Q: What does HSE06 ΔSCF on r²SCAN geometries give for an O atom (neighbours Ga at 1.83 Å (which has 4 O), Ga at 1.85 Å (3 O), Zn at 1.99 Å (4 O); 3.44 Å from the defect) at an O vacancy holding one H (charge -1; as H on metal; the missing O was bonded to 2 Ga and 1 Zn; nearest metals Ga at 1.4 Å, Ga at 2.0 Å, Zn at 2.0 Å, Ga at 3.3 Å and Ga at 3.5 Å) in amorphous Ga-Zn oxide (Ga:Zn = 1:1) (remark: not checked against measurements; a learned potential made the glass; metals trap two of the electrons; includes a lasting rearrangement of the glass; without the cell's charged background, about 0.2 eV higher per unit of positive charge)?
A: The ΔEB(O 1s) with respect to the pristine-film O average is -0.18 eV.

Task: estimate the HSE06 on r²SCAN geometries result for Cu_i diffusion in Ta4N3 (I4/mmm) (ordered-vacancy NaCl-type structure) (remark: not checked against measurements; a lower path may be missing; a hybrid on so coarse a k-mesh is unreliable in a metal).
Answer: migration energy in the (001) plane 4.38 eV

Q: What does ωB97X-D3(BJ) give for the reactant complex of the gas-phase ligand exchange Rh(EtCp)(CO)2 + AlH3 → RhH(CO)2 + AlH2(EtCp) (spin-zero state)?
A: The molar entropy at 298 K and 1 bar referenced to the isolated reactants is -156.9 J/(mol K), the r_Rh–Al (extra reactant–reactant bond) is 2.65 Å, the Rh–Al Mayer BO (additional inter-reactant bond) is 0.35 and the Hirshfeld group charge Q of the atoms originating from the first reactant is 0.40 e.

Task: estimate the r²SCAN+rVV10 result for an N atom (in C12H31MoN4; bonded to 2 C and Mo; accepting an H bond from O) of reacted Mo(NtBu)2(NMe2)2 (turned into C12H31MoN4 (with H from the slab, on O)) on Si(100)-(2×1), with one OH and one H on each dimer, and every OH on the same side of the row (coverage 0.42 per nm²) (remark: the surface is metastable, as it has a lower form; other products may be lower).
Answer: length of the N–C bond 1.46 Å, length of the N–Mo bond 2.08 Å, hydrogen-bond distance to the H of the donor O–H group 1.61 Å and Δz above the uppermost heavy atom of the adsorbate-free surface 1.9 Å

Q: What does HSE06 hybrid DFT give for O_i near the SiO2/Si0.5Ge0.5(001) interface, Si0.5Ge0.5 coherently strained to Si (distance to interface 1 = 0.3 Å, in a-SiO2, CN(Si) = 2 at q = 0, CN(Si) = 2 at q = -2) (remark: one site in one model; its rebonding leaves an atom further out short of a bond; this method missed its lab check)?
A: The isotropic Si-29 hyperfine coupling constant of the atom with the largest spin density, charge state -1 is -333.0 MHz.

Q: What does RPBE//rev-vdW-DF2 give for Zr(CH3O)(MeCp)2 adsorbed on Si-terminated ZrSi2(021) (axes c < a < b) (remark: the same calculation in rev-vdW-DF2 missed its lab check)?
A: The E_f (vs. Zr(s), CH4(g), H2O(g), H2(g)) is 12.98 eV.

Q: What does r²SCAN+rVV10 give for Zn_2 on Mo(110)-(2×1)-O (0.5 ML, threefold hollow sites) (most stable structure located, not reacted with the substrate) (remark: this method missed its lab check)?
A: The per-atom dissociation energy of the supported cluster into isolated adatoms is 0.20 eV, the energy required to detach a single atom from the cluster onto the bare surface as an isolated adatom is 0.40 eV, the energy per atom relative to the bulk metal is 0.40 eV and the Eb = (E_slab + n E_atom − E_cluster/slab)/n is 1.29 eV.

Q: What does PBEsol on HSE06 geometries give for an yttrium atom occupying an aluminum lattice site next to an yttrium atom occupying an aluminum lattice site in alpha-Al2O3 (charge +2, spin 1, about C1 symmetry, nucleus: O with 2 Al at 1.86 to 1.95 Å and 2 Y at 2.13 to 2.25 Å, 6.0 Å from the atom with the most spin)?
A: The ¹⁷O A_iso is -18.7 MHz, the ¹⁷O anisotropic HFCC A_aniso (A∥ = A_iso + 2A_aniso) is -21.0 MHz, the ¹⁷O CQ is -3.72 MHz and the Voronoi atomic spin population ρ is 0.265 electrons.